When orthorhombic Pmc2₁ MgZnO₂ with Nb at 2.6×10²¹ cm⁻³ on 12.5% of Zn sites (ordered alloy host, neutral periodic dopants, undoped r2SCAN lattice kept, Wyckoff site symmetry m, no SOC) is calculated with HSE06 on r2SCAN geometries (remark: not checked against measurements; the host is distorted throughout the cell; another form is close in energy, and other methods may prefer it), the mean energy of the minority-spin Nb d level in the conduction band relative to the VBM is 6.61 eV, the minority-spin Nb d resonant band minimum in the conduction band relative to the VBM is 6.01 eV, the top of the minority-spin-channel Nb d band inside the conduction band, referenced to the VBM is 7.09 eV, the degree of filling of the minority-spin niobium d impurity level lying in the conduction band is 0.0 % and the share on Nb of the minority-spin Nb d level in the conduction band is 65 %.
We ran LAK on r2SCAN geometries on orthorhombic Pmc2₁ MgZnO₂ with Nb at 1.3×10²¹ cm⁻³ on 6.25% of Zn sites (ordered alloy supercell, periodic charge-neutral doping, pristine r2SCAN lattice constants, SOC not included) (remark: not checked against measurements) and found that its mean energy of the minority-spin Nb d level in the conduction band relative to the VBM is 5.75 eV, its minority-spin Nb d resonant band minimum in the conduction band relative to the VBM is 5.47 eV, its top of the minority-spin-channel Nb d band inside the conduction band, referenced to the VBM is 6.37 eV, its degree of filling of the minority-spin niobium d impurity level lying in the conduction band is 0.0 % and its share on Nb of the minority-spin Nb d level in the conduction band is 60 %.
When HfS₂ (P-3m1) with 11.1% of the Hf sites occupied by Nb (1.7×10²¹ cm⁻³) (non-SOC calculation, bulk layered phase, ordered array of charge-neutral dopants, undoped lattice constants from r2SCAN+rVV10) is calculated with TASK on r2SCAN+rVV10 geometries (remark: not checked against measurements; its carriers are neither clearly free nor bound), the mean energy of the minority-spin Nb d level in the conduction band relative to the VBM is 2.19 eV, the minority-spin Nb d resonant band minimum in the conduction band relative to the VBM is 1.80 eV, the top of the minority-spin-channel Nb d band inside the conduction band, referenced to the VBM is 2.82 eV, the degree of filling of the minority-spin niobium d impurity level lying in the conduction band is 0.0 % and the share on Nb of the minority-spin Nb d level in the conduction band is 45 %.